DFT results

Within DFT (PBEsol), B replacing Zn (site 2 of 2) in 4H-zinc(II) sulfide (substitution level 1/16) (remark: doubtful: the moment doesn't fit the electron count, so bands are partly filled on this k-mesh) is found to have a M_tot per cell of 0.667 Bohr magnetons and a largest local magnetic moment (spin contribution) of 0.108 Bohr magnetons. Within r2SCAN+D3(BJ), Ge replacing Sb in La3SbO3 [P-1] (substitution level 1/4) (remark: doubtful) is found to have a M_tot per cell of 0.333 Bohr magnetons and a largest local magnetic moment (spin contribution) of 0.116 Bohr magnetons.